Mn2Sn3O8 [C2/m]
functional: HSE06 hybrid DFT
calculated bandgap: 2.04 eV

Ge7C [Imm2, No. 44], Cu(i)^0 center, 32-atom host supercell
functional: r2SCAN meta-GGA
max. displacement of host atoms: 1.565 Å